adsorbed Ru monomer on Rh(111) stretched biaxially by 3%
functional: DFT (PBEsol)
remark: functionals disagree on its spin
distance to the nearest Rh atom (at the easiest hop's saddle): 2.30 Å
height above the clean surface's outermost atom (at the easiest hop's saddle): 1.66 Å
Bader charge (at the easiest hop's saddle): 0.18 e
magnitude of its Hirshfeld spin moment (at the easiest hop's saddle): 1.59 μB